| Compound | Space group | Case | Method | Remark | Result |
|---|---|---|---|---|---|
| Hf2TaC3 | P-3m1 | - | PBEsol | - | elastic constant C33 534.3 GPa; elastic constant C44 232.1 GPa; Poisson's ratio (Hill average) 0.196; longitudinal speed of sound in a polycrystal 6.467 km/s; transverse speed of sound in a polycrystal 3.975 km/s; elastic Debye temperature 574.5 K |
| Ti4ZrN4 | I4/m | - | PBEsol | - | formation energy -1.8 eV per atom |
| AuInSn | P4_2/mmc | - | optB86b-vdW | - | volume 25 Å³ per atom |
| MgCd3Se2Te2 | Amm2 | - | r2SCAN | - | density 5.118 g/cm³; mean distance to the nearest neighbour 2.684 Å; lattice constant a 4.477 Å; lattice constant b 8.936 Å; lattice constant c 12.56 Å; mean distance from the Mg site to its 4 nearest neighbours 2.697 Å |
| elemental phosphorus | R-3m | at p = 4 GPa | PBEsol+D3(BJ) | - | lowest optical phonon at the zone centre (negative if imaginary) 99.05 cm⁻¹ |
| SrHgIn2Ge | I4mm | -2.4% biaxial strain in the (110) plane | PET-MAD-S 1.6 (machine-learned potential) | without LO-TO splitting | highest zone-center phonon frequency 192 cm⁻¹ |
| Zr3Pd2Zn | P4mm | - | PBEsol | - | lowest optical phonon at the zone centre (negative if imaginary) 75.14 cm⁻¹ |
| Sc2ZrN2 | Immm | - | LDA | - | density of states within about 0.2 eV of the Fermi level 0.499 states/eV per atom |
| Al4GaN3O3 | Pmm2 | - | HSE06 | - | formation energy -2.0 eV per atom |
| Be2ZnCdTe4 | Pm | - | sX-LDA | - | theoretical band gap 2.2 eV |
| Pb5C4Ge | I-4m2 | - | r2SCAN | - | lowest optical phonon at the zone centre (negative if imaginary) 30.42 cm⁻¹ |
| NiAsSe | Pmn2_1 | - | HISS | - | density of states within about 0.2 eV of the Fermi level 0.413 states/eV per atom |
| AuCuIn4 | P4/mmm | ε_biax = +0.5% in the (110) plane | PET-MAD-S 1.6 (machine-learned potential) | without LO-TO splitting | highest zone-center phonon frequency 152 cm⁻¹ |
| Ag3Cd | Pm-3m | - | HSE06 | - | volume 18 Å³ per atom |
| AlZrSiN | P6_3mc | - | SCAN+rVV10 | - | formation energy -0.4 eV per atom |
| Na2YAgI2Br4 | P1 | - | LDA | - | volume 31 Å³ per atom |